DFT results

tetragonal HfTi2InC (#123) by r2SCAN => (ρλ)_max (worst transport axis) 21.5 ×10⁻¹⁶ Ω m², current spin polarisation P -20 %
tetragonal Y3Pd12In (#123) by r2SCAN => (ρλ)_max (worst transport axis) 26.3 ×10⁻¹⁶ Ω m²